Simulation summary

Hf2CSn MAX phase, neutral interstitial O atom, 32 atoms per supercell, pure elements as reference | r²SCAN (remark: doubtful: it includes the strain energy of another functional's geometry) | ΔEf -2.6 eV
high-temperature tetragonal niobium oxyphosphate, neutral vacancy on the P sublattice, 28 atoms per supercell, pure elements as reference | GGA-PBEsol (remark: doubtful: it includes the strain energy of another functional's geometry) | ΔEf 16.0 eV
ordered Ga0.5Al0.5As (P3m1), neutral vacancy on the Ga sublattice (site 1 of 3), 36 atoms per supercell, pure elements as reference | r²SCAN (remark: doubtful) | ΔEf 3.9 eV
Sn2GeSiO8 (Cmm2), neutral interstitial Li atom, 24 atoms per supercell, pure elements as reference | MACE-MPA-0 (machine-learned potential) | ΔEf -1.0 eV
Al3PAs2 (Imm2), neutral vacancy on the As sublattice, 30 atoms per supercell, pure elements as reference | r2SCAN+rVV10 (remark: doubtful: it includes the strain energy of another functional's geometry) | ΔEf 4.7 eV
Pb6SnSe7 (I4/mmm), neutral vacancy on the Pb sublattice (site 2 of 3), 28 atoms per supercell, pure elements as reference | GGA-PBE (remark: doubtful) | ΔEf 2.4 eV
ScBi2AlO6 (R3), neutral Sc on the Bi site (site 2 of 2), 30 atoms per supercell, pure elements as reference | MACE-MPA-0 (machine-learned potential) | ΔEf -4.9 eV
La4InSnGe4 (P4/m), neutral vacancy on the La sublattice, 30 atoms per supercell, pure elements as reference | PBE+D3(BJ) (remark: doubtful: it includes the strain energy of another functional's geometry) | ΔEf 3.8 eV
AuGaO2 (P63/mmc), neutral vacancy on the Au sublattice, 32 atoms per supercell, pure elements as reference | GGA-PBE | ΔEf 0.0 eV
Ta3Mn3Sb2 (Pmm2), neutral Ta on the Sb site (site 1 of 2), 32 atoms per supercell, pure elements as reference | GGA-PBE | ΔEf 0.1 eV
Ga2NAs (R3m), neutral Cu interstitial, 28-atom cell, from the pure elements | revPBE+D3(BJ) (remark: doubtful: it includes the strain energy of another functional's geometry) | ΔEf 1.2 eV
GaAl3O6 (R3), neutral Al vacancy (site 2 of 3), 40-atom cell, from the pure elements | GGA-PBE | ΔEf 11.6 eV
A15 trichromium silicide, neutral Si on the Cr site, silicon-rich, 32 atoms/cell | PET-MAD-S 1.6 (machine-learned potential) | ΔEf 0.7 eV
ordered Si0.5Ge0.25Sn0.25 (P-4m2), neutral Si on the Ge site, 32 atoms per supercell, pure elements as reference | MACE-MPA-0 (machine-learned potential) | ΔEf 0.0 eV
BaTiO3 (barium titanate) (Pm), neutral vacancy on the O sublattice (next to 2 Ti), 30 atoms per supercell, pure elements as reference | MACE-MPA-0 (machine-learned potential) | ΔEf 5.0 eV
LiCr3O8 (Pnnm), neutral vacancy on the O sublattice (site 1 of 3), 48 atoms per supercell, pure elements as reference | r²SCAN (remark: not the ground state; doubtful) | ΔEf 3.9 eV